Simulation summary

At the r²SCAN level, a Zn atom (bonded to 3 O; to 4 O without the defect; 2.28 Å from the defect) at an O vacancy holding one H (charge +1; as H on metal; the missing O was bonded to 1 In and 3 Zn; nearest metals In at 2.0 Å, Zn at 2.1 Å, Zn at 2.3 Å, Zn at 3.1 Å and Zn at 3.2 Å) in amorphous In-Zn oxide (In:Zn = 1:5) (remark: such values missed their lab check; a learned potential made the glass) shows a nuclear quadrupole coupling constant C_Q of ⁶⁷Zn of 43.1 MHz and an EFG asymmetry parameter η of 0.16.
According to DD-PBE0 on HSE06 geometries, Ru replacing In (Ru_In) in bixbyite In2O3 (charge +1, spin 1, on the In site with 6 O at a mean 2.18 Å, about Ci symmetry, nucleus: Ru with 6 O at 1.97 to 2.05 Å, part of the defect and with the most spin) (remark: not checked against measurements) has a ¹⁰¹Ru nuclear quadrupole coupling constant e²qQ/h of 155 MHz.
According to transition-state theory with Eckart tunneling on r2SCAN-D4//ωB97X-D3(BJ), the gas-phase ligand exchange W((CH3)3CN)2(N(CH3)2)2 + Si2H6 → WH((CH3)3CN)2(N(CH3)2) + CH3N(CH3)SiH2SiH3 (remark: not checked against measurements) has a log₁₀[k_∞(100 °C)/(cm³ molec⁻¹ s⁻¹)] of -22.8, a log₁₀[k_∞(200 °C)/(cm³ molec⁻¹ s⁻¹)] of -21.5, a log₁₀[k_∞(300 °C)/(cm³ molec⁻¹ s⁻¹)] of -20.6 and a log₁₀[k_∞(400 °C)/(cm³ molec⁻¹ s⁻¹)] of -19.9.
At the r2SCAN ΔSCF on r2SCAN+rVV10 geometries level, an N atom (in C12H33HfN4, which has no bond to the surface; bonded to 2 C and Hf; one of 3 alike) of reacted Hf(NEtMe)4 (turned into C12H33HfN4 (with H from the slab, with no bond to the surface)) on Ru(0001), with a full layer of H in fcc hollows (coverage 0.63 per nm²) (remark: not checked against measurements; other products may be lower) shows an initial-state part of the N 1s shift (relative to N bonded to 2 C and Hf in gaseous Hf(NEtMe)4, after adding the adsorbate-free surface's work function) of 2.23 eV.
According to r2SCAN+rVV10, the reaction AlCl3(g) → AlCl2* + Cl* (dissociative adsorption) at two bonded surface atoms (bare Ge and bare Ge) on Ge(110) with H termination away from the reaction site (in-plane supercell area 1.36 nm²) (remark: not checked against measurements) has a reactant adsorption energy (negative if bound) of -1.59 eV and an E_rxn (product vs. separated reactants) of -1.34 eV.
According to r2SCAN+rVV10, the reaction O-H* + ZrBr4 → O-ZrBr3* + HBr (first ligand exchange) on hydroxylated monoclinic HfO2(-111), with 2.3 terminal OH and 2.3 bridging OH per nm² (1.31 nm² cell) (remark: other bonds change too) has a new Zr-O bond length in the product of 2.10 angstrom.
At the PBEsol level, Fe on B's site in BN (F-43m) (charge -2, 3 unpaired electrons) (remark: from a small supercell, whose images affect the defect strongly) shows a diagonal element of the isotropic on-site force-constant matrix of Fe of 26.2 eV/Å².
According to HSE06 on r2SCAN geometries, an O atom (bonded to 1 In and 2 Ga; to 2 In and 2 Ga without the defect; 2.82 Å from the defect) at an O vacancy holding two H (charge +2; as one H on metal and a hydroxyl; the missing O was bonded to 1 In and 2 Ga; nearest metals Ga at 1.8 Å, In at 2.2 Å, Ga at 2.5 Å, Ga at 3.4 Å and Ga at 3.8 Å) in a-InGaZnO (In:Ga:Zn = 2:3:1) (remark: such values missed their lab check; a learned potential made the glass; the sign means little, as η is near 1) has a ¹⁷O quadrupolar coupling constant C_Q of 5.35 MHz.
At the PW6B95-D3(BJ)//ωB97X-D3(BJ) level, the gas-phase formation of BH2Br and AlH2Br from BHBr2 and AlH3 via ligand exchange (remark: not checked against measurements) shows a molar reaction enthalpy Δ_rH at T = 298 K of -84.2 kJ/mol.
At the TASK level, W on Si's site near the interface of SiO2 on Si(001) (model 3) (1.4 Å into the amorphous SiO2 from interface 2, at a site bonded to 4 O) (remark: one site in one model; one charge is only metastable; includes a wider rearrangement of the stack; the same calculation in HSE06 missed its lab check) shows a defect level (0/-1) above E_V of silicon of 1.37 eV.
At the ωB97X-D3(BJ) level, GeCl3OH + H2O → GeCl2(OH)2 + HCl (gas-phase protonolysis) shows a ΔS_rxn at 298 K and 1 bar of -2.5 J/(mol K) and a ΔZPVE from reactants to products of -5.4 kJ/mol.
At the r²SCAN level, a freestanding 0.33 nm thick membrane with (101) surface orientation, made of Pt2Si (I4/mmm, no. 139) (slab of 3 atomic planes cleaved to leave Pt 0.82 Å above the underlying Si plane on each face, conduction along [1-1-1] at 300 K) (remark: not checked against measurements) shows a ballistic conductance per unit width for a Fermi level shift of -0.2 eV of 4.46 G₀/nm, a ballistic conductance per unit width for a Fermi level shift of -0.1 eV of 4.21 G₀/nm, a ballistic conductance per unit width for a Fermi level shift of +0.1 eV of 3.00 G₀/nm and a ballistic conductance per unit width for a Fermi level shift of +0.2 eV of 2.43 G₀/nm.
According to ωB97M-V/SMD//B3LYP-D4, the aqueous oxidation of the Si-Si bond of Si(BH3⁻)(SiH3)(OH)-SiH3 (a cluster model of silicon with boron) by peracetic acid (3 extra explicit waters, c(etchant) = 1 mol/L, oxidation in one step) (remark: this method missed its lab check) has an in vacuo electronic energy contribution to the free energy of activation at 25 °C of 15.3 kJ/mol, a solvation part of ΔG_act (continuum model, T = 25 °C) of 24.6 kJ/mol and a ΔZPE‡ at 25 °C of 2.0 kJ/mol.
At the HSE06 level, an N atom (bonded to 3 Ga at 1.84 to 1.85 Å; 2.1 Å from the defect's centre; 6.1 Å into the GaN from the interface at the N face (000-1) of GaN) at a Ga vacancy (charge -3; 6.1 Å into the GaN from the interface at the Ga face (0001) of GaN) in a stack of Al2O3 on GaN(0001) (remark: one small model of the interface; the glass has partly ordered) shows an IAO-derived net atomic charge q(N) in the ground state of -0.92 e.
According to HSE06 ΔSCF on r2SCAN+rVV10 geometries, a C atom (in C13H17HfO; bonded to H, 2 C and Hf; C-C 1.41 to 1.42 Å, C-Hf 2.55 Å; one of 4 alike) of the adsorbed product of the step O-H* + Hf(MeCp)2Me(OMe) → O-Hf(MeCp)2(OMe)* + CH4 on hydroxylated α-Al2O3(0001), with 15.3 bridging OH per nm² (coverage 0.73 per nm²) (remark: not checked against measurements; the product may have lower forms) has a core-level C 1s binding-energy shift (relative to C bonded to H, 2 C and Hf in gaseous Hf(MeCp)2Me(OMe), a mean over 4 such atoms) of -1.63 eV.
At the PBEsol level, randomly distributed Si vacancies in V3Si (Pm-3n, no. 223) (6.2 per 100 lattice sites, i.e. 25% of the Si sublattice, ferromagnetic initialization) (remark: many defects may have changed form on relaxing) shows an average magnitude of the atomic magnetic moments of 0.00 μ_B and a largest absolute magnetic moment on any atom of 0.02 μ_B.
At the r²SCAN level, Sb_i migration in IrSi (Pnma, no. 62) (lattice constants ordered as b < a < c) shows an antimony Bader net charge in the minimum-energy state of 0.77 e, a magnetic moment of the antimony atom in the minimum-energy configuration of 0 μ_B, a ground-state relaxation volume of 24.4 Å^3, a shortest Sb-Ir distance in the lowest-energy state of 2.57 angstrom and a shortest Sb-Si distance in the lowest-energy state of 2.84 angstrom.
According to DD-r2SCAN + one-dimensional multiphonon theory with HSE06 coupling, F replacing N paired with S replacing N (F_N–S_N) in alpha-GaN (net spin moment: 1 μB for charge +2, 0 μB for charge +1) (remark: one charge is never the lowest (negative U); the pair isn't bound at some charges; such values missed their lab check badly, and real capture can be far faster) has a σ_p (direct multiphonon, 300 K, q = +1) of 2.9e-19 cm².
At the ωB97M-V//ωB97X-D3(BJ) level, the gas-phase dissociative electron attachment e⁻ + Cu(acac)(NMe3) → Cu(NMe3) + acac⁻ (acac: acetylacetonato) (remark: not checked against measurements) shows a thermodynamic energy threshold E_thr at 0 K of 1.38 eV.
According to r2SCAN+rVV10//rev-vdW-DF2, the reaction Hf(CH3O)(MeCp)2(NH2)* → Hf(MeCp)2(NH2)* + CH3O* on Hf/N-terminated HfN(100) (remark: this method puts whole depositions too far uphill) has a ΔE_rxn (species adsorbed separately) of 0.34 eV.
According to ωB97M-V/SMD//B3LYP-D4, the fourth transition state in the aqueous cleavage of the Si-O bond of SiF3-OAl(OH)3⁻ (a cluster model of a silicate of Al) by water (3 further explicit waters, in pure water, associative path; at this point: Si-O forms) has a Wiberg bond index of the Si–O bond to the leaving group of 0.53, a central Si atomic charge (IAO) of 2.00 e, an IAO charge on the leaving O of -0.88 e and a bond order (Wiberg) of the nascent Si–O bond of 0.10.
According to rev-vdW-DF2, an ordered monolayer of the phosphonic acid C4H11O3P (R-PO(OH)2 → RPO3* + H2, R = butyl) on bare Rh(111) (3.22 molecules per nm², 1 per cell) has a gauche defect count of the molecular tails of 0 per cell, an avg. no. of bonds to substrate of 3 per molecule and an avg. bond length, adsorbate O to substrate Rh of 2.04 angstrom.
According to optB86b-vdW, an antiparallel bilayer of CdBr2 sliding from AbC AcB to AbC BaC stacking (sites lettered from the bottom, anions in capitals) (remark: not checked against measurements) has a cell parameter a (kept at the isolated-layer value) of 3.967 angstrom, a change in the electrostatic potential discontinuity, top-side minus bottom-side vacuum of -5.3 mV, a switchable 2D polarisation (half the magnitude of the change in vertical dipole per unit area) of 0.023 pC/m, a single-layer 2D elastic constant C11 of 29.5 N/m and a single-layer 2D elastic constant C12 of 9.6 N/m.
According to r²SCAN, Ge3N4 (P6_3/m, no. 176) (structure type β-Si3N4, shear loading on (01-10) parallel to [0001], other σ_ij = 0) has a length of the most stretched Ge–N bond at 17.5% shear strain of 1.870 angstrom, a length of the most stretched Ge–N bond at 21% shear strain of 1.891 angstrom and a length of the most stretched Ge–N bond at 22.8% shear strain of 1.919 angstrom.
At the r²SCAN level, an In atom (bonded to 5 O; 3.76 Å from the defect) at interstitial H (charge -1; as a hydroxyl; nearest metals Zn at 2.5 Å, In at 2.8 Å, Zn at 2.9 Å, Zn at 3.1 Å and In at 3.1 Å) in amorphous oxide of In and Zn in the atomic ratio 1:2 (remark: such values missed their lab check, which had only other elements; a learned potential made the glass; it may ionize in a larger cell; metals trap two of the electrons, and in HSE06 such forms are almost never as stable as charge +1) shows a ¹¹⁵In quadrupolar coupling constant C_Q of -161 MHz and an EFG asymmetry parameter η of 0.78.
At the harmonic transition-state theory on RPBE//rev-vdW-DF2 level, the elementary step SiH2I2* → SiHI2* + H* on CoSi2(111) (Si termination) with 1,4-diisopropyl-1,4-diazabutadiene pre-adsorbed at 0.7 per nm² (1.49 nm² cell, iPr-dad: 1,4-diisopropyl-1,4-diazabutadiene) (remark: the saddle is mainly another motion than the bond's breaking) shows a log10 of the reverse rate constant in s⁻¹ at 300 °C, per site at unit coverages of 1.0 and a log10(s_r) at 300 °C, with s_r the reactive sticking coefficient without blocking by the layer of -10.2.
According to r²SCAN, indium-doped GaN, hexagonal BN-like polymorph with planarity enforced, 8.33% cation-site doping (ε_xx = ε_yy = +1% referred to the wurtzite phase's (0001) plane, one SQS realization, Ga44In4N48) (remark: not checked against measurements) has a lattice parameter a of 3.246 angstrom and a lattice constant c of 5.065 angstrom.
According to RPBE on r2SCAN+rVV10 geometries, an MFM capacitor at V = 0 (film: Pca21 Hf0.5Zr0.5O2 (001), both electrodes: Mo (110)) (thickness 8 cation planes, ordered alloy, bcc Mo electrodes strained onto the film, abrupt single-domain, P with respect to cubic fluorite, top interface with its first electrode layer replaced by Ti, P directed away from the top) (remark: the same calculation in HSE06 missed its lab check) has a Φ_n (P pointing away from the interface) of 0.93 eV, an electron Schottky barrier height with polarization pointing toward the interface of 1.46 eV, a hole Schottky barrier height with polarization pointing away from the interface of 3.23 eV and a hole barrier Φ_h at the interface with positive bound polarization charge of 2.70 eV.
According to PBE0-D4//rev-vdW-DF2, solid Cr(C5H4Me)2 (molecular crystal, space group P21/c, 4 formula units per primitive cell) (remark: the same calculation in rev-vdW-DF2 missed its lab check on differences between like compounds; melting and decomposition are ignored; this method overstates metal-organics' vapor pressures, on average over tenfold) has a base-10 logarithm of the vapor pressure in Pa at 25 °C of 2.0, a base-10 logarithm of the vapor pressure in Pa at 75 °C of 4.0, a base-10 logarithm of the vapor pressure in Pa at 125 °C of 5.4 and a T_sub(P_vap = 1 Torr) of 300 K.
According to r2SCAN on HSE06 geometries, C on Si's site next to C on Si's site in 4H-SiC (P63mc) (4H polytype, charge +1, spin 1/2, on the quasi-cubic site of Si and the quasi-cubic site of Si, about C1 symmetry, nucleus: Si with 4 C at 1.88 to 1.92 Å, 4.29 Å from the atom with the most spin) has a Voronoi spin population of the atom of 0.015 electrons.
At the PBEsol on r2SCAN+rVV10 geometries level, a (0001)-cut slab of B4 (wurtzite, P63mc) AlN with 2 cationic layers and vacuum on both sides (2×2 periodicity, ion pairs adsorbed at 3 per 33 Å², OH⁻ on the positive side and H⁺ on the negative side) (remark: not checked against measurements; it may have no barrier to the lower form; only metastable) shows a surface energy per unit area (mean of both faces, relative to the crystal and free H2O at 0 K) of 0.07 J m-2 and a total energy minus the energies of bulk wurtzite (B4, P63mc) and isolated H2O at 0 K of 35.2 meV per cation.
According to r²SCAN, an O atom (bonded to 1 In and 2 Ga; 3.14 Å from the defect) at an O vacancy (charge 0; the missing O was bonded to 1 In, 1 Ga and 1 Zn; nearest metals Ga at 1.7 Å, In at 1.8 Å, Zn at 1.9 Å, Ga at 3.7 Å and In at 4.0 Å) in a-InGaZnO (In:Ga:Zn = 1:2:1) (remark: not checked against measurements; a learned potential made the glass; with the core hole its sign may differ) has an O 1s binding energy shift without final-state effects, relative to the O average in the defect-free film of -0.21 eV and an initial-state O 1s core-level binding energy shift relative to the same atom in the defect-free structure of 0.07 eV.